DFT results

HSE06 predicts that K2MnSi3O8 (space group P1) has a highest Mn on-site moment magnitude within atom-centered spheres of 4.06 μB.
HSE06 gives zirconium tungsten oxide (ZrW₄O₁₂) (space group I4/mmm) a highest W on-site moment magnitude within atom-centered spheres of 0.36 μB.
HSE06 gives manganese titanium fluoride (Mn₂TiF₈) (space group C2/m) a highest Mn on-site moment magnitude within atom-centered spheres of 4.26 μB.
HSE06 gives cesium lanthanum cobalt oxide (CsLaCoO₄) (space group P2₁/m) a highest Co on-site moment magnitude within atom-centered spheres of 3.02 μB and a highest O on-site moment magnitude within atom-centered spheres of 0.42 μB.
HSE06 gives Ni1 O6 Ru1 Sb1 (space group P3̄1c) a highest Ni on-site moment magnitude within atom-centered spheres of 1.74 μB, a highest Ru on-site moment magnitude within atom-centered spheres of 1.60 μB and a highest O on-site moment magnitude within atom-centered spheres of 0.11 μB.
HSE06 gives cesium rubidium osmium oxide (Cs₂RbOsO₄) (space group C2) a highest Os on-site moment magnitude within atom-centered spheres of 0.35 μB and a highest O on-site moment magnitude within atom-centered spheres of 0.20 μB.
HSE06 gives CuC₆O₆S₂F₄·6H₂O (space group P1̄) a highest Cu on-site moment magnitude within atom-centered spheres of 0.81 μB.
HSE06 gives manganese indium tungsten oxide (MnInWO₆) (space group P4₂nm) a highest Mn on-site moment magnitude within atom-centered spheres of 3.39 μB.
HSE06 predicts that Na2PbCoO4 (space group I-4) has a highest Co on-site moment magnitude within atom-centered spheres of 2.50 μB.
HSE06 gives lead aluminum osmium oxide (PbAlOsO₆) (space group P312) a highest Os on-site moment magnitude within atom-centered spheres of 0.48 μB.
HSE06 gives C4 Ca1 Fe3 O12 (space group R3) a highest Fe on-site moment magnitude within atom-centered spheres of 3.47 μB.
HSE06 gives cesium manganese oxide (CsMn₂O₄) (space group Pmmn) a highest Mn on-site moment magnitude within atom-centered spheres of 3.33 μB.
HSE06 predicts that copper manganese gold oxide (CuMnAu₂O₆) (space group C2/c) has a highest Mn on-site moment magnitude within atom-centered spheres of 3.25 μB, a highest Cu on-site moment magnitude within atom-centered spheres of 0.98 μB and a highest O on-site moment magnitude within atom-centered spheres of 0.13 μB.
HSE06 predicts that Sr3TiTa2O9 (space group C2/m) has a highest Ti on-site moment magnitude within atom-centered spheres of 0.67 μB.
HSE06 predicts that Br7 F1 Tl3 (space group Cm) has a highest Tl on-site moment magnitude within atom-centered spheres of 0.21 μB and a highest Br on-site moment magnitude within atom-centered spheres of 0.12 μB.
HSE06 predicts that Cr1 La1 Mn1 O8 Sr3 (space group Amm2) has a highest Mn on-site moment magnitude within atom-centered spheres of 2.55 μB and a highest Cr on-site moment magnitude within atom-centered spheres of 2.38 μB.
HSE06 predicts that Cu(IO3)(OH) (space group Pnma) has a highest Cu on-site moment magnitude within atom-centered spheres of 0.76 μB.
HSE06 predicts that rubidium sodium palladium fluoride (Rb₂NaPdF₆) (space group I4/mmm) has a highest Pd on-site moment magnitude within atom-centered spheres of 0.62 μB and a highest F on-site moment magnitude within atom-centered spheres of 0.12 μB.
HSE06 predicts that magnesium gold fluoride (MgAuF₆) (space group R3̄) has a highest Au on-site moment magnitude within atom-centered spheres of 0.43 μB and a highest F on-site moment magnitude within atom-centered spheres of 0.20 μB.
HSE06 predicts that thallium silver cobalt fluoride (Tl₂AgCo₃F₁₂) (space group R3̄m) has a highest Co on-site moment magnitude within atom-centered spheres of 3.15 μB and a highest F on-site moment magnitude within atom-centered spheres of 0.16 μB.
HSE06 predicts that manganese indium tin chloride (MnInSnCl₅) (space group C2/c) has a highest Mn on-site moment magnitude within atom-centered spheres of 4.35 μB.
HSE06 gives copper manganese iodide (CuMnI₄) (space group I4̄) a highest Mn on-site moment magnitude within atom-centered spheres of 4.47 μB and a highest Cu on-site moment magnitude within atom-centered spheres of 0.38 μB.
HSE06 gives Cu2MnI4 (space group P-42m) a highest Mn on-site moment magnitude within atom-centered spheres of 4.51 μB.
HSE06 gives rubidium potassium nickel fluoride (RbK₂Ni₂F₇) (space group I4/mmm) a highest Ni on-site moment magnitude within atom-centered spheres of 1.75 μB.